Calculated properties

We ran PBE+D2 on Si₅Ge₃ (P4̄3m, no. 215) (pressure: 0.5 GPa) (remark: without LO-TO splitting) and found that its top zone-centre optical mode is 482 cm^-1. We ran GGA-PBE on TiNbO₄ (R3̄m, no. 166) and found that its volume is 10 Å³ per atom. When Cs₂PbCdBr₆ (Pmm2, no. 25) (+2.4% [010] uniaxial strain, lateral dimensions fixed) is calculated with r²SCAN+rVV10, the theoretical band-gap energy is 0.9 eV. When Mg₂SSe (P3m1, no. 156) (pressure: 2 GPa) is calculated with mBJ (remark: doubtful), the direction-averaged hole mass m_h (harmonic mean) is 0.839 m0.